Calculated properties

compound & symmetry & system & method & remark & result & experiment \\
\hline
2H-gallium(III) phosphide & - & nickel atom occupying a gallium lattice site, substitution level 1/18 & r2SCAN meta-GGA & doubtful & substitutional energy 1.74 eV & - \\
(010) BeZnTe$_2$ surface & No. 26 & film thickness 21.4 Å & r2SCAN+rVV10 & - & surface energy per unit area 0.47 J/m^2 & - \\
Bi2O3 & Pbcn & neutral He interstitial, 40-atom cell & HSE06 hybrid DFT & - & calculated widest DOS gap near the Fermi level E$_F$ 3.069 eV; calculated ε(lowest unoccupied) − ε(highest occupied) 3.069 eV & undoped Bi2O3 (δ): band gap 2.75 eV (indirect) \\
KSrSb & P63/mmc & (10-10) surface, 5.0 Å film & HSE06 hybrid DFT & - & calculated E$_{gap}$ 0.00 eV & - \\
Ga$_2$AlInSe$_6$ & No. 8 & - & r2SCAN+D3(BJ) & - & mean atomic volume 24.2 Å³ per atom & - \\
Ba$_2$CoZnN & No. 123 & magnesium atom occupying a cobalt lattice site, substitution level 1/6 & HSE06 hybrid DFT & - & average DOS within approximately ±0.4 eV of the Fermi level 0.513 states/eV per atom & - \\
Pt$_5$CuP & No. 123 & neutral interstitial nitrogen atom, supercell size: 28 atoms, reference: pure elements & PET-OMAD-S (machine-learned potential) & - & ΔE$_f$ 2.10 eV & - \\
VFeCoGa & No. 216 & germanium atom occupying a gallium lattice site, 25% Ge substitution & r2SCAN meta-GGA & doubtful & average DOS within approximately ±0.4 eV of the Fermi level 0.673 states/eV per atom; near-E$_F$ spin polarization 28.73 %; total spin magnetic moment of the cell 5.325 Bohr magnetons; largest local magnetic moment (spin contribution) 1.258 Bohr magnetons & - \\
Y$_4$Co$_4$InGa & No. 5 & - & r2SCAN meta-GGA & - & average distance d$_{avg}$ from Ga to the 4 nearest atoms 2.563 Å; average distance d$_{avg}$ from In to the 4 nearest atoms 2.702 Å & - \\
CaMgAuIn & No. 36 & - & PET-OMAD-S (machine-learned potential) & - & mean atomic volume 22.9 Å³ per atom & - \\
Co$_2$Hf$_3$Si$_4$ & No. 12 & neutral vacant hafnium site (13-fold site), simulation box of 27 atoms & WC & - & average DOS within approximately ±0.4 eV of the Fermi level 0.549 states/eV per atom & - \\
Mg4La2PtPd & Amm2 & (010) surface, 10.7 Å film & HISS & doubtful: it includes the strain energy of another functional's geometry & surface energy per unit area 1.02 J/m^2 & - \\
AlB$_2$As$_3$ & No. 119 & cadmium atom occupying an aluminum lattice site, substitution level 1/9 & MS0 & doubtful: it includes the strain energy of another functional's geometry & substitutional energy 1.66 eV & - \\
Zr$_4$InTe$_8$ & No. 166 & neutral vacant zirconium site (site 1 of 2), supercell size: 26 atoms, reference: pure elements & DFT (PBEsol) & - & ΔE$_f$ 2.89 eV & - \\
Rb2TeCl4I2 & I4/m & - & LAK & - & hole effective mass (harmonic mean over directions) 1.323 m_0 & - \\
h-yttrium indate & - & titanium atom occupying an indium lattice site, substitution level 1/6 & optB88-vdW & doubtful: it includes the strain energy of another functional's geometry & substitutional energy -3.58 eV & - \\
Ba$_2$MoO$_4$ & No. 139 & neutral vacant oxygen site (next to 2 Mo), simulation box of 35 atoms & r2SCAN meta-GGA & - & average displacement of first-nearest-neighbor atoms away from the defect site -0.020 Å; max. displacement of host atoms 0.066 Å & - \\
(100) CeRuAsO surface & No. 129 & film thickness 8.1 Å & DFT (PBEsol) & - & ⟨d$_{NN}$⟩ 2.303 Å; separation of the film's two opposite outermost atomic planes 6.272 Å; separation of the closest pair of atoms 2.195 Å & - \\
Pd3Sb2 & Ibam & (010) surface, 5.4 Å film & r2SCAN+rVV10 & - & calculated E$_{gap}$ 0.00 eV & - \\
BeZn$_7$Te$_8$ & No. 38 & aluminum atom occupying a zinc lattice site (site 1 of 4), substitution level 1/14 & r2SCAN meta-GGA & - & unit-cell parameter a 8.658 Å; unit cell dimension b 8.611 Å; c lattice constant 12.05 Å; mean dopant–neighbour distance over the 4 closest atoms 2.669 Å; per-atom volume change ΔV/V$_0$ 1.064 % & - \\
ScInSi$_2$O$_7$ & No. 5 & - & DFT-LDA & doubtful: it includes the strain energy of another functional's geometry & enthalpy of formation -3.08 eV per atom & - \\
In$_3$TiGa$_5$Sb$_9$ & No. 9 & dopants on mutually distant sites & optPBE-vdW & doubtful: the moment doesn't fit the electron count, so bands are partly filled on this k-mesh & total spin magnetic moment of the cell 1.75 Bohr magnetons; largest local magnetic moment (spin contribution) 0.726 Bohr magnetons & - \\
(100) MnPt$_2$Cu$_6$ surface & No. 12 & film thickness 21.0 Å & BEEF-vdW & not the ground state; doubtful: it includes the strain energy of another functional's geometry & surface energy per unit area 1.55 J/m^2 & - \\
MgZn$_6$S$_3$Te$_4$ & No. 8 & - & r2SCAN meta-GGA & - & unit-cell parameter a 17.92 Å; unit cell dimension b 12.44 Å; c lattice constant 10.12 Å & - \\